Simulation summary

- one Hf atom on free-standing monolayer 1T-HfS2 with one S vacancy in the upper face: r²SCAN+rVV10 (remark: this method missed its lab check; a site away from the opening is lower) depth of the deepest binding site below the free-atom energy (positive if bound) 5.39 eV, adsorption energy at the most stable site relative to bulk Hf, negative if more stable than the bulk 1.29 eV, ΔE at the most stable site, relative to an adatom on the defect-free sheet -0.62 eV
- single Rh atom on free-standing monolayer 1H-WS₂ with a V_WS3 vacancy complex (one W and three neighbouring S, cut from the upper face): HSE06+rVV10 on r²SCAN+rVV10 geometries (remark: the same calculation in r2SCAN+rVV10 missed its lab check) depth of the deepest binding site below the free-atom energy (positive if bound) 6.33 eV, E_TS − E_free atom for penetration through the sheet -5.57 eV, ΔE at the most stable site, relative to an adatom on the defect-free sheet -3.94 eV, transition-state energy for passing through the sheet, relative to an adatom on the pristine sheet -3.19 eV
- isolated molybdenum atom on a free-standing hexagonal BN monolayer with a quadruple vacancy, formed by removing one B atom and the three atoms bonded to it: r²SCAN+rVV10 (remark: this method missed its lab check) depth of the deepest binding site below the free-atom energy (positive if bound) 2.63 eV, adsorption energy at the most stable site relative to bulk Mo, negative if more stable than the bulk 3.36 eV, ΔE at the most stable site, relative to an adatom on the defect-free sheet -2.38 eV
- single Co atom on free-standing graphene with a V_C monovacancy, 4% biaxial tensile strain: rev-vdW-DF2 on r²SCAN+rVV10 geometries (remark: the same calculation in r2SCAN+rVV10 missed its lab check) depth of the deepest binding site below the free-atom energy (positive if bound) 8.45 eV, E_TS − E_free atom for penetration through the sheet -7.05 eV, ΔE at the most stable site, relative to an adatom on the defect-free sheet -6.91 eV, transition-state energy for passing through the sheet, relative to an adatom on the pristine sheet -5.51 eV
- single Au atom on suspended monolayer h-BN with a B monovacancy, 4% biaxial tension applied: RPBE on r²SCAN+rVV10 geometries (remark: the same calculation in r2SCAN+rVV10 missed its lab check) depth of the deepest binding site below the free-atom energy (positive if bound) 3.15 eV, E_TS − E_free atom for penetration through the sheet -2.52 eV, ΔE at the most stable site, relative to an adatom on the defect-free sheet -3.29 eV, transition-state energy for passing through the sheet, relative to an adatom on the pristine sheet -2.66 eV
- single Sc atom on a freestanding h-BN sheet, one layer thick, with a divacancy: RPBE on r²SCAN+rVV10 geometries (remark: the same calculation in r2SCAN+rVV10 missed its lab check) depth of the deepest binding site below the free-atom energy (positive if bound) 7.70 eV, E_TS − E_free atom for penetration through the sheet -6.69 eV, ΔE at the most stable site, relative to an adatom on the defect-free sheet -7.76 eV, transition-state energy for passing through the sheet, relative to an adatom on the pristine sheet -6.75 eV
- one Pb adatom on free-standing monolayer 1H-MoS₂ with a 21.8° pentagon-heptagon tilt boundary containing S-S bonds: r²SCAN+rVV10 (remark: this method missed its lab check) depth of the deepest binding site below the free-atom energy (positive if bound) 2.42 eV, E_TS − E_free atom for penetration through the sheet 0.56 eV, adsorption energy at the most stable site relative to bulk Pb, negative if more stable than the bulk 0.68 eV, formation energy of the pass-through transition state, referenced to bulk Pb 3.66 eV, ΔE at the most stable site, relative to an adatom on the defect-free sheet -1.31 eV, transition-state energy for passing through the sheet, relative to an adatom on the pristine sheet 1.67 eV
- Cu [#225], complex of an interstitial H atom and a substitutional S_Cu defect, 108-site cell, d_pair = 4.00 Å, 1 host neighbor in common, CN(H–Cu) = 6: PBEsol on rescaled r²SCAN geometries (remark: not checked against measurements) binding energy E_b (positive values indicate an attractive interaction) -0.026 eV
- one Sn atom on free-standing graphene with a Stone-Wales defect: HSE06+rVV10 on r²SCAN+rVV10 geometries (remark: the same calculation in r2SCAN+rVV10 missed its lab check) depth of the deepest binding site below the free-atom energy (positive if bound) 1.30 eV, E_TS − E_free atom for penetration through the sheet 5.23 eV, ΔE at the most stable site, relative to an adatom on the defect-free sheet -0.84 eV, transition-state energy for passing through the sheet, relative to an adatom on the pristine sheet 5.68 eV
- one Pt atom on free-standing monolayer 1H-MoS2 with one S vacancy in the upper face: r²SCAN+rVV10 (remark: this method missed its lab check) depth of the deepest binding site below the free-atom energy (positive if bound) 5.80 eV, E_TS − E_free atom for penetration through the sheet -0.08 eV, adsorption energy at the most stable site relative to bulk Pt, negative if more stable than the bulk 0.31 eV, formation energy of the pass-through transition state, referenced to bulk Pt 6.03 eV, ΔE at the most stable site, relative to an adatom on the defect-free sheet -2.68 eV, transition-state energy for passing through the sheet, relative to an adatom on the pristine sheet 3.04 eV
- free-standing defect-free H-phase MoS₂ monolayer with one W adatom, at 4% biaxial tensile strain: rev-vdW-DF2 on r²SCAN+rVV10 geometries (remark: the same calculation in r2SCAN+rVV10 missed its lab check) depth of the deepest binding site below the free-atom energy (positive if bound) 5.35 eV, E_TS − E_free atom for penetration through the sheet -3.65 eV
- single Rh atom on suspended pristine graphene, 2% biaxial tension applied: RPBE on r²SCAN+rVV10 geometries (remark: the same calculation in r2SCAN+rVV10 missed its lab check) depth of the deepest binding site below the free-atom energy (positive if bound) 1.11 eV, E_TS − E_free atom for penetration through the sheet 7.15 eV
- one Li atom on free-standing monolayer h-BN with a six-atom hole (one ring): r²SCAN+rVV10 (remark: this method missed its lab check) depth of the deepest binding site below the free-atom energy (positive if bound) 3.68 eV, adsorption energy at the most stable site relative to bulk Li, negative if more stable than the bulk -2.06 eV, ΔE at the most stable site, relative to an adatom on the defect-free sheet -3.54 eV
- Re adatom (single atom) on defect-free freestanding graphene: r²SCAN+rVV10 (remark: this method missed its lab check; a second code binds it more weakly) depth of the deepest binding site below the free-atom energy (positive if bound) 0.16 eV, E_TS − E_free atom for penetration through the sheet 5.54 eV
- Ta adatom on freestanding h-BN monolayer with a one-ring, six-atom pore, 6 rim atoms each bonded to one H: rev-vdW-DF2 on r²SCAN+rVV10 geometries (remark: the same calculation in r2SCAN+rVV10 missed its lab check; a lower state that displaces an atom of the sheet isn't counted) depth of the deepest binding site below the free-atom energy (positive if bound) 1.55 eV, ΔE at the most stable site, relative to an adatom on the defect-free sheet -0.88 eV
- Ca adatom on suspended graphene containing a divacancy (DV): HSE06+rVV10 on r²SCAN+rVV10 geometries (remark: the same calculation in r2SCAN+rVV10 missed its lab check) depth of the deepest binding site below the free-atom energy (positive if bound) 3.12 eV, E_TS − E_free atom for penetration through the sheet 0.40 eV, ΔE at the most stable site, relative to an adatom on the defect-free sheet -2.22 eV, transition-state energy for passing through the sheet, relative to an adatom on the pristine sheet 1.30 eV
- one Ru atom on free-standing monolayer 1H-MoSe2 with a vacancy of one Mo and all its six Se neighbours: RPBE on r²SCAN+rVV10 geometries (remark: the same calculation in r2SCAN+rVV10 missed its lab check; includes a lasting relaxation of the sheet; the empty opening is metastable; a lower state that displaces an atom of the sheet isn't counted) depth of the deepest binding site below the free-atom energy (positive if bound) 6.44 eV, ΔE at the most stable site, relative to an adatom on the defect-free sheet -4.53 eV
- single Ru atom on suspended monolayer h-BN with a B monovacancy, 2% biaxial tension applied: HSE06+rVV10 on r²SCAN+rVV10 geometries (remark: the same calculation in r2SCAN+rVV10 missed its lab check) depth of the deepest binding site below the free-atom energy (positive if bound) 8.84 eV, E_TS − E_free atom for penetration through the sheet -7.18 eV, ΔE at the most stable site, relative to an adatom on the defect-free sheet -7.86 eV, transition-state energy for passing through the sheet, relative to an adatom on the pristine sheet -6.20 eV
- one Y atom on free-standing monolayer 1H-MoSe2 with one Se vacancy in the upper face: HSE06+rVV10 on r²SCAN+rVV10 geometries (remark: the same calculation in r2SCAN+rVV10 missed its lab check) depth of the deepest binding site below the free-atom energy (positive if bound) 6.17 eV, E_TS − E_free atom for penetration through the sheet -1.54 eV, ΔE at the most stable site, relative to an adatom on the defect-free sheet -4.10 eV, transition-state energy for passing through the sheet, relative to an adatom on the pristine sheet 0.54 eV
- Au adatom on free-standing 1H-WSe₂ monolayer with a WSe_6 vacancy, one W removed with all six nearest Se: rev-vdW-DF2 on r²SCAN+rVV10 geometries (remark: the same calculation in r2SCAN+rVV10 missed its lab check; the empty opening is metastable) depth of the deepest binding site below the free-atom energy (positive if bound) 5.04 eV, ΔE at the most stable site, relative to an adatom on the defect-free sheet -4.18 eV
- one Al atom on free-standing monolayer 1T-TiS2 with one S vacancy in the upper face: HSE06+rVV10 on r²SCAN+rVV10 geometries (remark: the same calculation in r2SCAN+rVV10 missed its lab check; a site away from the opening is lower) depth of the deepest binding site below the free-atom energy (positive if bound) 3.18 eV, ΔE at the most stable site, relative to an adatom on the defect-free sheet -0.12 eV
- single Cu atom on freestanding 1H-phase MoTe₂ monolayer with two Te vacancies on opposite faces at nearest sites: rev-vdW-DF2 on r²SCAN+rVV10 geometries (remark: the same calculation in r2SCAN+rVV10 missed its lab check) depth of the deepest binding site below the free-atom energy (positive if bound) 2.71 eV, E_TS − E_free atom for penetration through the sheet -1.82 eV, ΔE at the most stable site, relative to an adatom on the defect-free sheet -1.41 eV, transition-state energy for passing through the sheet, relative to an adatom on the pristine sheet -0.52 eV
- one Zr adatom on free-standing monolayer 1H-MoS₂ with a 21.8° pentagon-heptagon tilt boundary containing S-S bonds: r²SCAN+rVV10 (remark: this method missed its lab check) depth of the deepest binding site below the free-atom energy (positive if bound) 7.99 eV, E_TS − E_free atom for penetration through the sheet -6.26 eV, adsorption energy at the most stable site relative to bulk Zr, negative if more stable than the bulk -2.03 eV, formation energy of the pass-through transition state, referenced to bulk Zr -0.30 eV, ΔE at the most stable site, relative to an adatom on the defect-free sheet -5.03 eV, transition-state energy for passing through the sheet, relative to an adatom on the pristine sheet -3.30 eV
- individual Pt atom on a free-standing 1H-MoTe₂ monolayer in which O occupies one Te site of the upper Te plane: rev-vdW-DF2 on r²SCAN+rVV10 geometries (remark: the same calculation in r2SCAN+rVV10 missed its lab check) depth of the deepest binding site below the free-atom energy (positive if bound) 3.78 eV, E_TS − E_free atom for penetration through the sheet -2.80 eV, ΔE at the most stable site, relative to an adatom on the defect-free sheet -0.26 eV, transition-state energy for passing through the sheet, relative to an adatom on the pristine sheet 0.72 eV